Relaxed structures from a DFT study of interstitial O near the interface of amorphous HfO2 on monolayer WS2

They can include metastable forms and reference structures, such as a clean host or a free molecule. Learned potentials proposed many of the starting structures, and made any amorphous part.

A periodic cell (H8Hf46O97S32W16), relaxed in HSE06+D3(BJ):
199
Lattice="12.6808 0 0 0 10.9819 0 0 0 19.6542" pbc="T T T"
S 4.288 1.488 1.536
S 5.884 4.221 1.539
S 1.14 6.964 1.524
S 4.299 6.976 1.54
S 7.483 6.968 1.54
S 10.652 6.959 1.536
S 2.729 9.73 1.529
S 5.89 9.714 1.547
S 12.234 9.732 1.524
S 1.13 1.479 1.553
S 7.48 1.482 1.588
S 10.657 1.492 1.589
S 2.712 4.213 1.556
S 9.086 4.216 1.565
S 12.234 4.211 1.559
S 9.06 9.736 1.554
W 2.716 0.571 3.098
W 5.853 0.551 3.096
W 9.079 0.551 3.128
W 12.243 0.557 3.111
W 1.137 3.302 3.117
W 4.307 3.308 3.098
W 7.474 3.347 3.104
W 10.658 3.32 3.136
W 2.724 6.055 3.086
W 5.886 6.056 3.084
W 9.066 6.054 3.095
W 12.244 6.055 3.088
W 1.142 8.798 3.067
W 4.308 8.801 3.088
W 7.474 8.799 3.088
W 10.654 8.797 3.073
S 7.436 1.492 4.574
S 2.734 4.232 4.65
S 5.88 4.244 4.648
S 1.152 6.976 4.631
S 4.308 6.973 4.634
S 7.472 6.974 4.636
S 10.65 6.973 4.627
S 2.716 9.709 4.634
S 9.065 9.674 4.635
S 12.247 9.684 4.616
S 1.137 1.466 4.659
S 4.294 1.482 4.656
S 10.655 1.472 4.679
S 9.06 4.243 4.671
S 12.251 4.249 4.666
S 5.889 9.704 4.653
O 7.397 1.505 6.072
H 8.448 0.1 6.987
H 11.286 7.394 7.01
O 2.525 1.974 7.223
H 9.188 3.335 7.195
O 12.141 2.571 7.325
O 11.975 10.629 7.298
O 9.284 10.764 7.34
O 12.174 7.471 7.368
H 6.346 5.386 7.469
Hf 10.833 1.177 7.617
O 1.654 4.735 7.63
O 6.76 6.256 7.572
O 3.683 6.592 7.649
O 5.356 3.847 7.79
O 4.337 9.748 7.826
O 9.148 2.782 7.987
O 1.941 9.722 7.979
Hf 3.119 0.467 8.33
O 5.172 1.044 8.301
Hf 1.113 2.826 8.348
Hf 3.644 4.711 8.303
O 11.051 4.983 8.351
Hf 0.006 9.233 8.429
O 7.593 8.962 8.481
Hf 6.61 2.53 8.608
Hf 0.147 5.782 8.579
Hf 3.286 8.185 8.652
Hf 5.995 10.17 8.867
O 1.332 7.473 9.079
O 7.54 0.624 9.214
O 1.095 1.087 9.316
Hf 7.25 7.037 9.262
O 10.742 8.781 9.409
Hf 9.156 10.016 9.393
O 10.571 0.636 9.498
O 7.538 4.292 9.54
O 9.132 6.372 9.453
O 3.016 3.177 9.592
Hf 9.659 4.349 9.608
O 5.338 8.057 9.589
O 0.614 4.22 9.901
O 3.747 5.512 10.186
O 3.201 0.122 10.336
O 0.485 9.66 10.378
O 6.009 2.486 10.503
O 12.239 6.502 10.463
O 11.158 3.141 10.597
O 3.104 8.239 10.777
O 8.49 8.492 10.85
O 5.833 10.531 10.796
Hf 10.256 7.295 10.947
O 8.608 2.596 11.056
O 6.535 6.16 11.057
Hf 1.214 0.48 11.207
Hf 0.924 7.894 11.197
Hf 10.357 1.52 11.348
Hf 4.669 6.93 11.31
O 8.915 10.878 11.306
Hf 7.154 1.028 11.424
O 10.31 5.293 11.394
Hf 3 3.95 11.468
Hf 6.899 4.102 11.539
Hf 12.245 4.626 11.642
Hf 4.083 10.146 11.874
O 1.564 5.374 11.982
O 1.849 2.26 12.108
O 11.681 8.212 12.137
O 12.098 0.729 12.232
O 4.944 4.201 12.291
O 5.276 8.553 12.5
O 2.121 10.196 12.505
Hf 8.317 9.259 12.762
O 6.91 2.387 13.044
O 8.227 4.645 13.047
O 9.326 7.358 12.999
O 1.575 7.837 13.047
O 4.586 0.588 13.066
O 3.825 6.494 13.155
O 7.184 10.832 13.177
O 9.861 1.649 13.326
O 12.367 3.548 13.381
O 10.004 9.79 13.537
O 2.848 3.983 13.693
O 12.255 6.121 13.681
Hf 1.846 6.029 14.002
Hf 11.109 7.909 14.064
Hf 11.237 0.32 14.16
Hf 1.385 2.558 14.152
O 6.087 5.925 14.215
Hf 8.598 2.991 14.287
Hf 5.083 7.708 14.345
Hf 5.961 0.865 14.441
Hf 8.12 6.254 14.413
O 7.247 8.281 14.402
Hf 1.666 9.406 14.398
Hf 4.704 4.44 14.45
O 12.311 9.546 14.549
O 1.766 0.499 14.684
O 3.622 9.059 14.849
O 4.864 2.479 15.15
Hf 11.632 4.751 15.191
O 10.068 6.159 15.151
O 1.007 4.516 15.335
O 12.505 1.724 15.361
O 1.42 7.493 15.39
O 7.591 1.759 15.539
O 10.249 3.247 15.464
O 7.889 4.51 15.532
O 3.501 5.788 15.488
O 5.776 10.271 15.669
O 10.25 0.504 15.837
O 10.028 8.68 15.908
O 2.335 2.552 16.118
O 5.303 7.773 16.374
O 12.059 6.477 16.467
O 7.917 6.924 16.508
O 5.358 4.484 16.616
Hf 7.122 8.879 16.581
Hf 1.356 0.684 16.727
O 1.717 9.632 16.655
Hf 3.955 9.467 16.858
Hf 11.293 2.049 17.048
Hf 4.307 2.417 17.11
Hf 10.257 7.086 17.137
O 11.901 4.032 17.171
O 8.148 10.473 17.199
O 3.411 0.495 17.312
Hf 1.299 3.941 17.302
Hf 7.268 5.047 17.346
Hf 0.908 7.678 17.265
O 12.142 0.097 17.431
Hf 10.34 10.145 17.379
Hf 7.82 1.521 17.503
Hf 3.872 5.942 17.462
O 3.13 7.872 17.817
O 5.877 1.53 17.93
O 1.714 5.872 17.875
O 0.628 2.175 18.025
O 11.719 8.422 17.95
O 7.88 3.404 18.149
O 3.324 3.949 18.063
O 5.711 9.419 18.148
O 9.809 1.247 18.207
O 9.239 5.627 18.246
O 9.121 8.49 18.33
O 5.726 6.058 18.549
H 5.896 10.296 18.506
H 9.611 4.83 18.628
H 5.895 6.853 19.059
H 9.057 8.326 19.271

A periodic cell (H8Hf46O97S32W16, charge -1, net moment 1 μB), relaxed in HSE06+D3(BJ):
199
Lattice="12.6808 0 0 0 10.9819 0 0 0 19.6542" pbc="T T T"
S 7.77 1.449 1.499
S 1.454 1.453 1.513
S 4.608 1.458 1.527
S 10.968 1.456 1.512
S 3.033 4.197 1.549
S 6.188 4.195 1.521
S 9.38 4.182 1.507
S 12.556 4.187 1.51
S 1.46 6.936 1.514
S 7.771 6.942 1.506
S 10.963 6.926 1.486
S 3.047 9.696 1.518
S 6.196 9.696 1.537
S 9.376 9.701 1.502
S 12.563 9.69 1.481
S 4.6 6.959 1.555
W 9.369 0.537 3.042
W 7.786 3.281 3.049
W 9.367 6.024 3.039
W 10.97 8.769 3.023
W 3.027 0.541 3.076
W 6.197 0.542 3.077
W 12.548 0.525 3.051
W 1.445 3.275 3.082
W 4.618 3.279 3.087
W 10.965 3.283 3.064
W 3.03 6.028 3.092
W 6.201 6.029 3.073
W 12.548 6.023 3.052
W 1.453 8.77 3.051
W 4.619 8.782 3.089
W 7.791 8.773 3.058
S 1.423 1.435 4.611
S 4.611 1.448 4.634
S 10.943 1.437 4.601
S 7.798 1.455 4.596
S 3.034 4.193 4.643
S 6.216 4.197 4.62
S 9.37 4.202 4.602
S 12.539 4.207 4.617
S 1.437 6.948 4.62
S 4.626 6.945 4.636
S 7.798 6.946 4.606
S 10.945 6.943 4.573
S 3.02 9.689 4.625
S 6.218 9.691 4.63
S 9.392 9.675 4.582
S 12.546 9.669 4.582
H 11.243 7.403 6.994
H 8.248 0.244 7.109
O 6.477 0.983 7.12
O 2.375 1.963 7.23
H 9.232 3.425 7.16
O 12.036 2.591 7.344
O 11.835 10.608 7.301
H 6.29 5.516 7.447
O 12.115 7.489 7.387
O 9.115 10.88 7.36
Hf 10.733 1.194 7.633
O 1.543 4.742 7.614
O 6.778 6.346 7.557
O 3.564 6.622 7.588
O 5.283 3.97 7.774
O 9.097 2.833 7.912
O 4.263 9.808 7.926
O 1.841 9.697 7.973
Hf 3.54 4.752 8.269
Hf 2.915 0.453 8.361
Hf 1.006 2.848 8.363
O 10.986 5.019 8.351
Hf 12.587 9.247 8.448
O 4.883 1.271 8.505
O 7.487 9.069 8.518
Hf 6.515 2.614 8.577
Hf 0.081 5.811 8.594
Hf 6.012 10.486 8.598
Hf 3.25 8.169 8.691
O 1.278 7.473 9.111
O 0.965 1.091 9.328
Hf 7.152 7.148 9.273
O 7.537 0.78 9.397
O 10.642 8.826 9.427
O 10.486 0.682 9.524
O 7.499 4.272 9.534
O 9.041 6.402 9.472
Hf 9.062 10.081 9.454
O 2.914 3.204 9.565
Hf 9.586 4.395 9.603
O 5.19 7.827 9.59
O 0.558 4.253 9.939
O 3.577 5.556 10.149
O 3.051 0.152 10.348
O 0.407 9.663 10.397
O 5.91 2.556 10.534
O 12.143 6.533 10.465
O 11.072 3.175 10.605
O 5.726 10.547 10.623
O 3.041 8.247 10.827
O 8.403 8.531 10.859
Hf 10.164 7.326 10.954
O 6.525 6.169 11.075
Hf 1.119 0.484 11.24
O 8.517 2.648 11.174
Hf 0.861 7.894 11.21
Hf 4.623 6.829 11.344
Hf 6.99 1.045 11.42
Hf 10.241 1.568 11.387
Hf 2.855 3.989 11.425
O 10.22 5.322 11.406
O 8.843 10.908 11.369
Hf 6.837 4.126 11.535
Hf 12.145 4.662 11.658
Hf 4.041 10.118 11.769
O 1.466 5.445 11.991
O 1.731 2.294 12.101
O 11.597 8.232 12.149
O 4.823 4.39 12.228
O 11.999 0.748 12.259
O 5.249 8.543 12.45
O 2.081 10.225 12.517
Hf 8.244 9.3 12.775
O 4.579 0.576 12.962
O 9.241 7.389 13.006
O 6.77 2.447 13.082
O 8.147 4.683 13.072
O 1.464 7.872 13.074
O 7.099 10.86 13.186
O 3.727 6.567 13.251
O 9.79 1.676 13.374
O 12.263 3.575 13.388
O 9.932 9.81 13.567
O 2.756 4.008 13.662
O 12.159 6.141 13.69
Hf 1.757 6.063 14.022
Hf 11.029 7.937 14.071
Hf 11.161 0.339 14.182
Hf 1.289 2.595 14.152
O 5.992 5.986 14.233
Hf 8.495 3.013 14.282
Hf 5.037 7.806 14.333
Hf 5.854 0.898 14.43
Hf 4.602 4.499 14.438
Hf 8.033 6.281 14.418
O 7.185 8.326 14.424
Hf 1.596 9.443 14.396
O 12.238 9.565 14.575
O 1.673 0.538 14.684
O 3.543 9.105 14.862
O 4.741 2.51 15.118
Hf 11.53 4.774 15.2
O 9.977 6.189 15.164
O 0.905 4.533 15.331
O 12.415 1.756 15.374
O 1.36 7.522 15.412
O 7.492 1.777 15.539
O 10.146 3.278 15.487
O 7.795 4.532 15.534
O 3.355 5.72 15.538
O 5.694 10.288 15.662
O 10.162 0.531 15.858
O 9.927 8.714 15.926
O 2.241 2.584 16.119
O 5.216 7.802 16.375
O 11.972 6.521 16.461
O 7.825 6.94 16.512
O 5.271 4.493 16.614
Hf 7.047 8.901 16.602
Hf 1.267 0.717 16.732
O 1.635 9.665 16.67
Hf 3.87 9.492 16.87
Hf 11.2 2.081 17.06
Hf 4.217 2.461 17.091
Hf 10.164 7.116 17.142
O 11.81 4.069 17.181
O 8.055 10.51 17.214
O 3.327 0.529 17.305
Hf 1.207 3.973 17.304
Hf 7.185 5.066 17.346
Hf 0.818 7.711 17.274
O 12.055 0.125 17.443
Hf 10.245 10.178 17.399
Hf 7.73 1.552 17.503
Hf 3.776 5.956 17.473
O 3.044 7.892 17.826
O 5.785 1.573 17.912
O 1.61 5.902 17.892
O 0.538 2.208 18.03
O 11.613 8.453 17.966
O 3.228 3.973 18.073
O 9.723 1.275 18.221
O 7.808 3.43 18.154
O 9.152 5.655 18.248
O 5.621 9.45 18.159
O 8.982 8.507 18.313
O 5.645 6.064 18.538
H 5.81 10.323 18.522
H 9.523 4.868 18.652
H 5.798 6.838 19.083
H 8.868 8.339 19.248

A periodic cell (H8Hf46O97S32W16, charge -1, net moment 1 μB), relaxed in HSE06+D3(BJ):
199
Lattice="12.6808 0 0 0 10.9819 0 0 0 19.6542" pbc="T T T"
S 1.405 1.387 1.523
S 4.558 1.392 1.533
S 7.723 1.386 1.5
S 10.924 1.392 1.52
S 6.138 4.13 1.523
S 9.334 4.12 1.512
S 12.511 4.124 1.519
S 1.412 6.872 1.524
S 7.724 6.876 1.509
S 10.919 6.863 1.495
S 2.997 9.63 1.527
S 6.144 9.63 1.542
S 9.329 9.633 1.521
S 12.516 9.625 1.494
S 2.983 4.131 1.556
S 4.55 6.891 1.56
W 9.319 0.481 3.047
W 9.321 5.962 3.045
W 10.93 8.7 3.037
W 2.978 0.474 3.084
W 6.152 0.478 3.081
W 12.5 0.46 3.064
W 1.397 3.209 3.092
W 4.57 3.214 3.092
W 7.738 3.215 3.052
W 10.918 3.221 3.071
W 2.982 5.962 3.1
W 6.153 5.962 3.076
W 12.502 5.958 3.063
W 1.406 8.705 3.064
W 4.569 8.715 3.097
W 7.734 8.703 3.063
S 1.378 1.369 4.624
S 4.564 1.383 4.639
S 7.75 1.393 4.603
S 10.894 1.377 4.61
S 6.169 4.131 4.623
S 9.32 4.138 4.606
S 12.492 4.141 4.627
S 1.392 6.881 4.631
S 4.58 6.877 4.642
S 7.748 6.877 4.611
S 10.898 6.874 4.587
S 2.974 9.623 4.636
S 6.167 9.629 4.638
S 9.339 9.61 4.572
S 12.501 9.605 4.596
S 2.987 4.127 4.651
H 9.04 10.114 6.743
H 11.238 7.419 7.021
O 6.451 1.097 7.075
O 2.362 1.966 7.227
H 9.23 3.434 7.157
O 12.021 2.558 7.341
O 11.845 10.625 7.302
H 6.282 5.542 7.438
O 12.117 7.511 7.395
O 9.106 10.794 7.417
O 6.802 6.354 7.542
Hf 10.694 1.189 7.63
O 1.527 4.74 7.607
O 3.546 6.629 7.579
O 5.274 4.011 7.779
O 9.096 2.847 7.914
O 4.301 9.816 7.946
O 1.865 9.71 7.976
Hf 3.522 4.763 8.272
O 10.995 5.022 8.342
Hf 2.944 0.473 8.366
Hf 0.99 2.842 8.361
O 4.878 1.301 8.502
O 7.484 9.056 8.528
Hf 12.61 9.273 8.453
Hf 6.073 10.562 8.502
Hf 6.507 2.655 8.581
Hf 0.086 5.822 8.593
Hf 3.27 8.177 8.695
O 1.287 7.483 9.112
O 0.963 1.096 9.338
Hf 7.15 7.138 9.276
O 7.533 0.823 9.388
O 10.649 8.839 9.443
O 10.447 0.699 9.518
O 7.5 4.303 9.538
O 9.058 6.416 9.468
Hf 9.054 10.067 9.486
O 2.904 3.207 9.562
Hf 9.591 4.409 9.598
O 5.184 7.758 9.586
O 0.561 4.259 9.94
O 3.56 5.56 10.152
O 3.052 0.168 10.347
O 0.422 9.668 10.407
O 5.899 2.586 10.54
O 12.146 6.536 10.465
O 11.069 3.182 10.602
O 5.737 10.537 10.56
O 3.055 8.257 10.828
O 8.409 8.532 10.875
Hf 10.172 7.333 10.963
O 6.547 6.179 11.101
Hf 1.128 0.491 11.247
O 8.507 2.666 11.179
Hf 0.872 7.892 11.207
Hf 6.942 1.046 11.413
Hf 10.221 1.583 11.386
Hf 2.85 3.997 11.42
O 10.223 5.328 11.408
Hf 4.634 6.81 11.354
O 8.82 10.926 11.375
Hf 6.85 4.138 11.545
Hf 12.147 4.667 11.656
Hf 4.069 10.123 11.732
O 1.467 5.46 11.992
O 1.73 2.306 12.106
O 11.995 0.758 12.249
O 4.823 4.43 12.223
O 11.609 8.237 12.151
O 5.265 8.546 12.441
O 2.12 10.249 12.523
Hf 8.251 9.316 12.784
O 4.664 0.612 12.876
O 9.254 7.402 13.018
O 6.773 2.472 13.089
O 8.162 4.7 13.082
O 1.473 7.889 13.073
O 7.12 10.878 13.2
O 3.73 6.584 13.272
O 9.797 1.695 13.377
O 12.266 3.589 13.392
O 9.946 9.826 13.561
O 2.761 4.023 13.66
O 12.168 6.156 13.699
Hf 1.76 6.078 14.025
Hf 11.043 7.951 14.073
Hf 11.171 0.356 14.175
Hf 1.295 2.613 14.155
O 5.999 6.004 14.242
Hf 8.502 3.028 14.282
Hf 5.047 7.829 14.33
Hf 5.863 0.921 14.423
Hf 4.604 4.52 14.439
Hf 8.042 6.296 14.424
O 7.195 8.343 14.431
Hf 1.61 9.462 14.39
O 12.252 9.585 14.571
O 1.687 0.557 14.684
O 3.554 9.125 14.863
O 4.736 2.522 15.112
Hf 11.536 4.787 15.203
O 9.985 6.201 15.173
O 0.909 4.545 15.334
O 12.424 1.769 15.376
O 1.37 7.539 15.412
O 7.492 1.792 15.539
O 10.152 3.289 15.493
O 7.804 4.546 15.541
O 3.351 5.719 15.551
O 5.697 10.306 15.653
O 10.171 0.544 15.854
O 9.943 8.726 15.924
O 2.248 2.6 16.124
O 5.221 7.821 16.376
O 11.983 6.534 16.466
O 7.831 6.958 16.519
O 5.279 4.502 16.618
Hf 7.05 8.919 16.598
Hf 1.274 0.732 16.733
O 1.643 9.681 16.671
Hf 3.874 9.508 16.87
Hf 11.206 2.095 17.059
Hf 4.224 2.477 17.09
Hf 10.175 7.129 17.144
O 11.817 4.082 17.185
O 8.062 10.525 17.21
O 3.333 0.545 17.308
Hf 1.214 3.988 17.306
Hf 7.192 5.08 17.349
Hf 0.827 7.726 17.274
O 12.062 0.14 17.446
Hf 10.255 10.192 17.391
Hf 7.736 1.566 17.501
Hf 3.781 5.967 17.479
O 3.051 7.905 17.83
O 5.791 1.582 17.914
O 1.618 5.916 17.898
O 0.547 2.222 18.033
O 11.624 8.466 17.968
O 3.236 3.985 18.08
O 9.728 1.291 18.22
O 7.809 3.443 18.161
O 5.626 9.482 18.155
O 9.163 5.666 18.252
O 8.996 8.524 18.311
O 5.654 6.082 18.541
H 5.809 10.367 18.495
H 9.536 4.873 18.642
H 5.811 6.87 19.066
H 8.895 8.378 19.252

A periodic cell (H8Hf46O97S32W16, charge -2), relaxed in HSE06+D3(BJ):
199
Lattice="12.6808 0 0 0 10.9819 0 0 0 19.6542" pbc="T T T"
S 1.512 1.327 1.51
S 4.654 1.335 1.522
S 7.821 1.321 1.467
S 11.031 1.33 1.489
S 3.086 4.075 1.546
S 6.234 4.075 1.508
S 9.43 4.061 1.482
S 12.616 4.069 1.497
S 1.515 6.817 1.515
S 7.82 6.818 1.501
S 11.017 6.806 1.479
S 3.099 9.571 1.524
S 6.246 9.556 1.53
S 9.434 9.563 1.496
S 12.619 9.563 1.483
S 4.646 6.837 1.562
W 9.426 0.411 3.012
W 12.601 0.404 3.045
W 7.838 3.152 3.027
W 11.015 3.162 3.039
W 9.419 5.895 3.026
W 12.601 5.9 3.044
W 11.024 8.645 3.024
W 3.08 0.416 3.078
W 6.254 0.411 3.052
W 1.497 3.151 3.076
W 4.674 3.159 3.082
W 3.079 5.903 3.093
W 6.252 5.901 3.067
W 1.505 8.647 3.057
W 7.846 8.647 3.056
W 4.671 8.657 3.095
S 1.473 1.314 4.611
S 4.679 1.323 4.626
S 7.86 1.316 4.553
S 10.991 1.323 4.58
S 3.084 4.066 4.639
S 6.28 4.067 4.61
S 9.419 4.068 4.585
S 12.583 4.082 4.602
S 1.484 6.822 4.621
S 4.681 6.815 4.638
S 7.855 6.814 4.6
S 10.994 6.812 4.567
S 3.072 9.565 4.632
S 6.276 9.573 4.627
S 9.445 9.566 4.579
S 12.595 9.553 4.585
H 11.339 7.384 6.924
O 7.399 2.346 7.02
O 2.46 1.96 7.221
O 12.222 2.545 7.22
H 8.333 0.586 7.275
H 8.31 2.608 7.318
O 11.81 10.582 7.277
O 9.132 0.041 7.375
H 6.23 5.488 7.375
O 12.188 7.496 7.36
O 6.621 6.356 7.545
O 3.521 6.761 7.548
O 1.542 4.79 7.582
Hf 10.8 1.302 7.711
O 5.103 4.042 7.663
O 4.226 9.76 7.868
O 1.821 9.726 8.016
O 9.567 2.813 8.196
Hf 3.478 4.914 8.249
Hf 2.976 0.446 8.349
O 4.984 1.039 8.341
Hf 1.093 2.869 8.315
O 11.057 5.077 8.416
Hf 12.534 9.277 8.444
Hf 6.203 2.66 8.537
O 7.496 9.017 8.471
Hf 0.104 5.851 8.62
Hf 3.186 8.23 8.734
Hf 5.89 10.194 8.915
Hf 7.153 7.101 9.236
O 1.256 7.518 9.176
O 7.405 0.607 9.321
O 0.997 1.152 9.325
O 9.004 6.377 9.423
O 10.612 8.77 9.383
Hf 9.063 10.099 9.389
O 3.007 3.282 9.535
O 7.409 4.258 9.496
Hf 9.566 4.295 9.516
O 10.602 0.575 9.582
O 5.229 8.087 9.632
O 0.684 4.275 9.993
O 3.521 5.711 10.123
O 3.058 0.141 10.365
O 0.362 9.711 10.408
O 12.128 6.546 10.491
O 5.859 2.531 10.599
O 11.128 3.172 10.616
O 8.377 8.538 10.838
O 5.672 10.575 10.837
Hf 10.122 7.297 10.911
O 3.018 8.294 10.894
O 6.459 6.198 11.018
O 8.519 2.655 11.122
Hf 1.083 0.521 11.217
Hf 0.806 7.941 11.242
Hf 10.256 1.571 11.35
O 8.836 10.918 11.325
Hf 7.036 1.08 11.39
Hf 2.745 4.065 11.364
O 10.199 5.318 11.408
Hf 4.586 6.892 11.383
Hf 6.791 4.141 11.487
Hf 12.113 4.687 11.644
Hf 3.943 10.135 11.883
O 1.419 5.545 12.011
O 1.706 2.343 12.086
O 11.536 8.253 12.137
O 4.767 4.467 12.185
O 11.994 0.794 12.284
O 5.218 8.575 12.496
O 1.978 10.266 12.541
Hf 8.206 9.322 12.744
O 8.089 4.711 13.047
O 9.191 7.412 12.996
O 4.419 0.553 13.141
O 6.753 2.461 13.07
O 1.423 7.924 13.11
O 7.07 10.9 13.166
O 9.758 1.702 13.345
O 3.698 6.611 13.26
O 12.249 3.636 13.402
O 2.706 4.065 13.645
O 9.883 9.85 13.553
O 12.135 6.206 13.739
Hf 1.713 6.108 14.036
Hf 1.26 2.634 14.144
Hf 10.974 7.975 14.052
Hf 11.118 0.377 14.175
O 5.96 6.021 14.223
Hf 8.468 3.046 14.259
Hf 5.835 0.924 14.424
Hf 4.558 4.541 14.394
Hf 8.001 6.308 14.403
Hf 5.011 7.836 14.369
O 7.159 8.356 14.429
Hf 1.54 9.482 14.433
O 12.183 9.597 14.581
O 1.637 0.571 14.704
O 3.498 9.122 14.878
O 4.733 2.572 15.1
Hf 11.504 4.818 15.214
O 9.949 6.236 15.163
O 0.879 4.579 15.348
O 12.385 1.799 15.37
O 1.31 7.559 15.447
O 7.478 1.823 15.539
O 10.122 3.316 15.471
O 7.777 4.563 15.521
O 3.337 5.772 15.532
O 5.678 10.303 15.659
O 10.13 0.573 15.855
O 9.875 8.757 15.925
O 2.219 2.629 16.113
O 5.194 7.833 16.408
O 11.932 6.536 16.524
O 7.794 6.965 16.504
O 5.247 4.537 16.608
Hf 7.034 8.936 16.609
Hf 1.245 0.761 16.74
O 1.596 9.706 16.696
Hf 3.845 9.536 16.879
Hf 11.174 2.116 17.054
Hf 4.199 2.518 17.066
Hf 10.117 7.156 17.141
O 11.783 4.092 17.188
O 8.029 10.558 17.212
O 3.308 0.572 17.294
Hf 1.184 4.012 17.31
Hf 7.158 5.096 17.332
Hf 0.778 7.745 17.299
O 12.024 0.168 17.44
Hf 10.212 10.218 17.395
Hf 7.708 1.596 17.497
Hf 3.758 6.002 17.468
O 3.018 7.935 17.837
O 5.758 1.617 17.893
O 1.59 5.941 17.902
O 0.524 2.244 18.036
O 11.553 8.508 17.969
O 3.208 4.018 18.063
O 9.698 1.317 18.22
O 7.786 3.469 18.154
O 9.124 5.688 18.248
O 5.594 9.518 18.16
O 8.903 8.539 18.293
O 5.63 6.085 18.536
H 5.777 10.406 18.491
H 9.494 4.903 18.656
H 5.787 6.84 19.107
H 8.787 8.396 19.233
